First-principles data

| Crystal | Symmetry | Functional | net magnetization [μB per atom] |
|---|---|---|---|
| CaMg2B30C6N24 | P-3 | r²SCAN | 0.00 |
| Ba<sub>4</sub>Pb<sub>3</sub>TiO<sub>12</sub> | No. 229 | HSE06 | 0.00 |